crystal  space group  theory  volume per atom [Å^3/atom]
Zn6SSe2Te3  Pm  PBEsol  24.5
BaAg2GeS3Se  P21  PBEsol  23.6